DFT results

When tetragonal As$_{2}$O$_{5}$ is calculated with QSGW with the vertex, the band gap by QSGW with the vertex is 5.59 eV and the least direct gap by QSGW with the vertex is 5.59 eV.